r2SCAN gives a Zn atom (bonded to 4 O; 3.61 Å from the defect) at an O vacancy (charge 0; the missing O was bonded to 2 Ga and 1 Zn; nearest metals Zn at 1.5 Å, Ga at 1.9 Å, Ga at 2.4 Å, Ga at 2.9 Å and Zn at 3.2 Å) in amorphous Ga-Zn mixed oxide with a molar Ga-to-Zn ratio of 1:2 (remark: such values missed their lab check; a learned potential made the glass; includes a lasting rearrangement of the glass) a ⁶⁷Zn C_Q of 22.3 MHz and a quadrupole asymmetry parameter η of 0.16.
r2SCAN gives a Zn atom (neighbours O at 1.87, 1.89 and 1.89 Å; nearest metal Zn at 2.86 Å; 2.53 Å from the defect) at an O vacancy (charge +2; the missing O was bonded to 1 In and 3 Zn; nearest metals Zn at 2.4 Å, Zn at 2.5 Å, Zn at 2.7 Å, Zn at 3.1 Å and In at 3.1 Å) in amorphous In-Zn oxide (In:Zn = 1:5) (remark: such values missed their lab check; a learned potential made the glass; includes a lasting rearrangement of the glass) a ⁶⁷Zn C_Q of 56.2 MHz and a quadrupole asymmetry parameter η of 0.11.
HSE06 on r2SCAN geometries gives a Zn atom (bonded to 4 O; 3.71 Å from the defect) at an O vacancy (charge 0; the missing O was bonded to 1 In and 2 Zn; nearest metals Zn at 1.7 Å, In at 1.8 Å, Zn at 2.4 Å, In at 3.5 Å and In at 3.5 Å) in amorphous In-Zn mixed oxide with a molar In-to-Zn ratio of 2:1 (remark: such values missed their lab check; a learned potential made the glass; includes a lasting rearrangement of the glass) a ⁶⁷Zn C_Q of 15.2 MHz.
HSE06 on r2SCAN geometries predicts that a Zn atom (neighbours O at 2.00, 2.08 and 2.19 Å; H at 1.69 Å; nearest metal Zn at 2.71 Å; 1.69 Å from the defect) at an O vacancy with one H 2.8 Å away (charge -1; as H on metal; the missing O was bonded to 1 Ga and 2 Zn; the metals nearest to the vacant site are Zn at 1.5 Å, Ga at 1.6 Å, Zn at 1.9 Å, Zn at 3.2 Å and Zn at 3.5 Å) in amorphous Ga-Zn oxide (Ga:Zn = 1:5) (remark: such values missed their lab check; a learned potential made the glass; metals trap two of the electrons, and in HSE06 such forms are almost never as stable as charge +1) has a ⁶⁷Zn C_Q of -18.7 MHz and a quadrupole asymmetry parameter η of 0.75.